tetragonal KLaI4 [#123] by PET-MAD-S 1.6 (machine-learned potential) -> B0 19 GPa
tetragonal Li5PS [#123] by MACE-MPA-0 (machine-learned potential) -> B0 41 GPa
trigonal Rb2NaMnH6 [#164] by SevenNet-0 (machine-learned potential) -> B0 10 GPa
monoclinic CsZn2I5 [#5] by HSE12+SOC -> B0 6 GPa
orthorhombic Ba3Ag3Cd2InGe6 [#22] by PET-OMat-S (machine-learned potential) -> B0 48 GPa
orthorhombic AlNbO4 (aluminum orthoniobate) [#63] by SevenNet-l3i5 (machine-learned potential) -> B0 89 GPa
monoclinic BeCuGaSe3 [#8], ordered Cm structure with 57% unlike-atom pairs by PET-OMat-S+D3(BJ) (machine-learned potential) -> B0 70 GPa
tetragonal Li5CuO2Te [#123] by PBEsol -> B0 48 GPa
cubic NbMn2Ga [#225] by PBEsol -> B0 216 GPa
Zr3Bi2Sn [Cmcm] by HSE06 -> B0 87 GPa
tetragonal Fe7Co5PdNi [#99] by PET-OMat-S (machine-learned potential) -> B0 169 GPa
tetragonal W2RuPt9 [#123] by r²SCAN -> B0 287 GPa